Calculated properties

formula, functional, electron band mass [m_0]
huntite-type neodymium ferroborate, r²SCAN+U, 37.00